First-principles data

NaInP₂Se₃S₃ (space group P1, #1)
functional: r2SCAN+D3(BJ)
remark: without LO-TO splitting
top optical phonon: 561 cm⁻¹

V₄GaSi (space group P4/mmm, #123)
functional: SevenNet-l3i5 (machine-learned potential)
bulk modulus: 132 GPa

MgSc₂Te₄ (space group R3̄m, #166)
functional: PET-MAD-S 1.6+D3(BJ) (machine-learned potential)
lowest optical phonon at the zone centre (negative if imaginary): 36.88 cm⁻¹

ZnCd₂Hg₃Te₆ (space group P3m1, #156)
functional: GGA-PBEsol
bulk modulus: 43 GPa

Mg₆In₂O (space group P4/mmm, #123)
functional: MACE-MPA-0 (machine-learned potential)
remark: without LO-TO splitting
top optical phonon: 245 cm⁻¹

ordered BeSe₀.₅Te₀.₅ (space group I4̄2d, #122)
functional: r²SCAN
bulk modulus: 69 GPa

Cu₅Si (pentacopper silicide) (space group R32, #155)
functional: GGA-PBEsol
density of states within about 0.2 eV of the Fermi level: 0.282 states/eV per atom

LuInC₃N₆ (space group R3, #146)
functional: TPSSh
calculated band gap: 3.41 eV

Ca₃Y (space group Pm3̄m, #221)
functional: HSE12
lowest optical phonon at the zone centre (negative if imaginary): 118.1 cm⁻¹

ordered W₀.₇₅Mo₀.₂₅Se₂ (space group P6̄m2, #187)
functional: GFN1-xTB (tight binding)
remark: doubtful: it relaxed to a cell whose proportions differ from the given one's by over 8%
lowest optical phonon at the zone centre (negative if imaginary): 14.73 cm⁻¹

SrSn2 (space group P-3m1)
functional: HSE
density of states within about 0.2 eV of the Fermi level: 0.073 states/eV per atom

Al₂NP (space group R3m, #160), -3.6% biaxial strain in the (0001) plane, other dimensions held
functional: vdW-DF-C09
energy relative to the unstrained cell: 29.82 meV/atom
mean in-plane stress, positive in tension: -9.553 GPa

Sr₂NiCuSb₂ (space group P6̄m2, #187), -2.4% biaxial strain in the (0001) plane
functional: GGA-PBEsol
lowest optical phonon at the zone centre (negative if imaginary): 63.76 cm⁻¹

LiS₈ (space group P1̄, #2)
functional: rVV10
volume: 21.5 Å³ per atom

NiRh2Ga3 (space group P4/mmm)
functional: LDA
energy of formation: -0.61 eV per atom

CaScCu₂Ga₂ (space group P3̄m1, #164)
functional: HISS
calculated band gap: 0.00 eV